DFT results

When an O atom (bonded to 1 In, 1 Ga and 1 Zn; 3.40 Å from the defect) at an O vacancy holding two H (charge +2; as one H on metal and a hydroxyl; the missing O was bonded to 2 In and 1 Ga; nearest metals Ga at 1.8 Å, In at 2.4 Å, Zn at 2.9 Å, In at 3.0 Å and In at 3.7 Å) in amorphous InGaZnO₄ generated with a cooling rate of 270 K/ps is calculated with DFT (r2SCAN) (remark: such values missed their lab check; a learned potential made the glass; the sign means little, as η is near 1), the quadrupole coupling C_Q of ¹⁷O is 4.08 MHz and the field-gradient asymmetry η is 0.92.
When (dimethylamino)trimethylsilane adsorbed on α-cristobalite SiO₂(101) with a surface OCH₃ density of 4.9 nm⁻² (1.63 nm² supercell) is calculated with rev-vdW-DF2//r2SCAN+rVV10 (remark: not checked against measurements; a lower, reacted state exists), the molecular adsorption energy (negative if bound) is -0.38 eV.